Simulation summary

Calculations on atomic Si adsorbed on Si-terminated IrSi(011) (axes b < a < c) with rev-vdW-DF2 yield a shortest bond from adsorbate Si to surface Ir of 2.48 Å and a shortest bond from adsorbate Si to surface Si of 2.55 Å.
With rev-vdW-DF2, we obtain for SiH<sub>2</sub>F adsorbed on the Ir (111) facet a shortest bond from adsorbate Si to surface Ir of 2.37 Å, a F-Si bond length within the adsorbate of 1.63 Å and a Si-H bond length within the adsorbate of 1.50 Å.